Calculated properties

freestanding (111)-oriented monoclinic HfO2 (P21/c) thin film with a thickness of 5 cation layers, O → 2 F substitution, 2 per 49 Å² on each side by r²SCAN+rVV10 (remark: not checked against measurements) -> surface energy σ (mean of both faces, relative to the crystal and free HF and H2O at 0 K) 0.23 J m-2, formation energy relative to bulk monoclinic P21/c and gas-phase HF and H2O at 0 K 68.4 meV per cation, total-energy change per oxygen atom of the bare film replaced by 2 F, with uptake of HF and release of H2O (exothermic if negative) -2.281 eV, absolute vacuum-level difference between the two surfaces 0.00 eV, ionization potential change ΔI compared with the bare slab (bulk valence band top to vacuum level, both faces averaged) 1.19 eV
single Li atom on free-standing ML 1H-WS2 with a pair of nearest-neighbour vacant S columns, initial adsorption site, periodic layer of 77 atoms per supercell by r²SCAN+rVV10 -> top filled electronic level, measured from the vacuum level on the side where the atom sits -5.04 eV, LUMO energy relative to the vacuum level on the atom's side -4.57 eV
Ru(chd)(CO)3 adsorbed on Ru(10-11), chd: 1,3-cyclohexadiene by RPBE//rev-vdW-DF2 (remark: the same calculation in rev-vdW-DF2 missed its lab check; some starts fell apart, so it may be short-lived) -> adsorption energy E_ads (negative = bound) -1.57 eV, formation energy (reference phases: Ru(s), CH4(g), H2O(g), H2(g)) 11.41 eV
amorphous InGaZnO4, Ga atom (bonded to 5 O; to 4 O without the defect; 3.90 Å from the defect) at interstitial H (charge -1; as H on metal; nearest metals Ga at 1.7 Å, Zn at 1.8 Å, Ga at 2.9 Å, Zn at 2.9 Å and Ga at 3.2 Å) by r²SCAN (remark: not checked against measurements; a learned potential made the glass; usually not the lowest form at this charge; without the cell's charged background, about 0.2 eV higher per unit of positive charge; with the core hole its sign may differ) -> Ga 1s binding energy shift without final-state effects, relative to the Ga average in the defect-free film -0.01 eV, ΔE_B(Ga 1s, initial state) with respect to the same site in the defect-free cell -0.11 eV
Cu on Ta's site in amorphous Ta50Si20N30, mean over sites by r²SCAN (remark: a learned potential made the glass) -> Bader charge on the Cu atom 0.06 e, atoms-in-molecules (AIM) volume of Cu 13.0 Å^3, magnetic moment on Cu 0.0 μ_B, distance from Cu to its nearest neighbor 2.03 Å
MoO(NH2)Cl* → MoOCl* + NH2* on the Mo/N-terminated β-Mo2N(001) surface by r²SCAN+rVV10//rev-vdW-DF2 (remark: this method puts whole depositions too far uphill) -> Δ_rE for separately adsorbed species 0.08 eV
Ga-doped 3C-SiC (F-43m) with 3.12% of the Si sites substituted (1.5×10²¹ cm⁻³), neutral dopants in a periodic supercell, undoped r2SCAN lattice parameters, without SOC by HSE06 on r²SCAN geometries (remark: this method missed its lab check) -> hole optical mass 0.707 m_e, unscreened plasma frequency 1.72 eV
a-Ga-Zn-O (cation ratio Ga:Zn = 1:2), Zn atom (bonded to 4 O; 3.04 Å from the defect) at an O vacancy holding one H (charge +1; as H on metal; the missing O was bonded to 1 Ga and 3 Zn; nearest metals Ga at 1.8 Å, Zn at 1.9 Å, Zn at 2.4 Å, Zn at 3.0 Å and Zn at 3.2 Å) by HSE06 on r²SCAN geometries (remark: such values missed their lab check; a learned potential made the glass) -> zinc-67 quadrupolar coupling C_Q -28.0 MHz
gas-phase dissociative ionization e⁻ + Rh(NMe2)3 → Rh(NMe2)2 + NMe2⁺ + 2 e⁻ by ωB97M-V//ωB97X-D3(BJ) (remark: not checked against measurements; a ground state's spin is unsure; the ion is taken intact, though it has a lower isomer) -> thermodynamic energy threshold E_thr at 0 K 11.09 eV
CH2CO* → CHCO* + H* on Rh(111) by r²SCAN+rVV10//rev-vdW-DF2 (remark: not checked against measurements; the slab's lower magnetic state isn't used) -> Δ_rE for separately adsorbed species -0.14 eV
glassy phosphosilicate network of composition Si32P4O74 with 0.125 P atoms per Si, reaction P=O + H2O → P(OH)-OH of one molecule with one P=O bond, at one 1.45 Å bond picked as typical, with the attacked P bonded to O at 1.45, O at 1.57, O at 1.57 and O at 1.58 Å, and the double bond's O to 1 P, with the molecule beside it, before it reacts by r²SCAN+rVV10 (remark: the glass is a bond-switching model) -> distance from the attacked P to the double bond's O 1.46 Å, distance of the molecule's oxygen atom from the attacked phosphorus atom 3.60 Å, internuclear distance r from the transferred H to the O of the attacking molecule 0.98 Å, distance from the double bond's O to the transferred H 1.84 Å
gas-phase reaction CH3NCHC(CH2)OH → CH2CCHNCH2 + H2O by r²SCAN-D4//PBE0-D3(BJ) (remark: not checked against measurements) -> 298 K enthalpy of reaction 158.9 kJ/mol
AlMe2Cl adsorbed on bare bixbyite Y2O3(111), molecularly adsorbed at 0.52 per nm² by r²SCAN+rVV10 (remark: partly dissociated, with a bond stretched by over 18%) -> total Bader charge summed over the adsorbate atoms, net of nuclear charge -0.01 e, adsorption-induced vacuum level shift 0.31 eV
short-circuited Pt/PbTiO3/Pt heterostructure (tetragonal P4mm film, all layers (001)-oriented), 17 cation planes thick, ending in TiO2, fcc Pt strained to fit the film, abrupt single-domain model, with Hf in place of all the outermost cations at its top interface, polarized toward the top interface, planes counted from the interface that the polarization points away from by r²SCAN+rVV10 (remark: not checked against measurements) -> DOS at the Fermi level in cation layer 7 9.4e-07 per eV per cation, DOS at the Fermi level in cation layer 8 3.7e-07 per eV per cation, DOS at the Fermi level in cation layer 9 1.9e-07 per eV per cation, DOS at the Fermi level in cation layer 10 8.2e-07 per eV per cation, DOS at the Fermi level in cation layer 11 3.5e-06 per eV per cation, DOS at the Fermi level in cation layer 12 1.3e-05 per eV per cation
Nb4N3 [I4/mmm], substitutional Cu impurity at the N site, most stable of the symmetry-inequivalent sites by r²SCAN -> Bader charge on Cu -1.20 e, magnetic moment on the Cu atom 0.0 μ_B, defect relaxation volume 10.3 Å^3, minimum Cu-Nb distance 2.36 Å
zinc-blende aluminum monophosphide, substitutional Si impurity at the Al site, defect charge +1, carrier-phonon scattering not included by HSE06 (partly with r²SCAN force constants) + T-matrix and Boltzmann transport (remark: the same calculation in r2SCAN missed its lab check on dopants that give free carriers; the defect's scattering is probably a little low) -> κ_lat(300 K) at a defect concentration of 1×10¹⁷ cm⁻³ 105 W/m-K, κ_lat(300 K) at a defect concentration of 1×10¹⁸ cm⁻³ 105 W/m-K, lattice thermal conductivity κ_l (300 K, 1e19 defects/cm³) 103 W/m-K, lattice heat conductivity for 1 × 10²⁰ defects per cubic centimetre at room temperature 88.6 W/m-K, κ_L at room temperature with 1 × 10²¹ defects/cm³ 53.8 W/m-K